Calculated properties

Pd4InAs in Pnma, No. 62
functional: r2SCAN
shear modulus: 32 GPa
Young's modulus: 89 GPa

K2TiSi3O9 in P6_3/m, No. 176
functional: r2SCAN
energy of formation: -2.97 eV per atom
observed: formation enthalpy = -4395.1 kJ/mol (wadeite, 298 K, drop-solution calorimetry)

BaPd2Bi2 in P2_1/m, No. 11, (0 1 3) surface plane
functional: r2SCAN
surface energy: 0.63 J/m²

ZrVO4 in P2/c, (010) surface
functional: r2SCAN
surface energy: 0.98 J/m²

LaTh4N5 in I4/m, No. 87, (0 0 1) surface plane
functional: r2SCAN+rVV10
work function: 2.52 eV

Ti4Ta2C5 in C2/m, No. 12
functional: r2SCAN
density: 8.09 g/cm³
energy above competing phases: -24 meV/atom
cohesive energy: 7.55 eV/atom
states at Fermi level: 0.32 per eV per atom

La2Mo2O9 in P1, No. 1
functional: r2SCAN+rVV10
density: 5.58 g/cm³
energy above competing phases: 26 meV/atom
cohesive energy: 6.46 eV/atom

Sc2S3 in Fddd, No. 70, tin on the scandium site
functional: the study of a defect (r2SCAN, against HSE06's band edges, with one trapped carrier's self-interaction removed)
defect's formation energy in mid-gap, under the growth that favours it: 0.55 eV

La2Rh6P in Fm-3m, No. 225
functional: r2SCAN
bulk modulus: 158 GPa

TiMo7 in P4/mmm
functional: r2SCAN with the RPA's correction
mean energy of a set of vacancies with the RPA's correction: 3.73 eV

Y3BiS6 in P2_1/m, No. 11
functional: DD-r2SCANH with spin-orbit coupling
theoretical band gap: 2.27 eV

Sc5S2 in C2/c, No. 15
functional: r2SCAN
volume: 20.3 Å³ per atom

SmTiO3Cl in C2/m, No. 12
functional: r2SCAN+rVV10
elongation of the equilibrium shape: 1.02
flatness of the equilibrium shape: 1.507
share of the equilibrium shape on its main form of face: 41 %
mean surface energy of the equilibrium shape: 0.66 J/m²
formation energy of a 5 nm particle: -3.349 eV per atom
sphericity of the equilibrium shape: 0.83

InTa7O19 in P-6c2, No. 188
functional: r2SCAN
electronic permittivity by r2SCAN: 5.21

Ti2V2C3 in C2/m, No. 12
functional: r2SCAN+rVV10
shear modulus: 159 GPa
Young's modulus: 385 GPa

Na2ZnSnSe4 in I-4, No. 82
functional: HSE06
energy of formation: -0.88 eV per atom